First-principles data

Calculations on acetylacetone (enol) adsorbed on bare amorphous HfO2 (molecular adsorption, coverage 0.84 nm⁻²) with r²SCAN+rVV10 (remark: one small patch, and a learned potential made the glass; at best metastable, as a reacted form is lower in r2SCAN+rVV10) yield a shortest O_ads–Hf_surf bond distance of 2.03 angstrom, a shortest C_ads–O_surf bond distance of 1.42 angstrom, a largest-magnitude change in C-O bond length on adsorption (signed) of 0.166 angstrom, a maximum adsorption-induced C–C bond length change of 0.116 angstrom and a largest-magnitude change in O-H bond length on adsorption (signed) of -0.066 angstrom.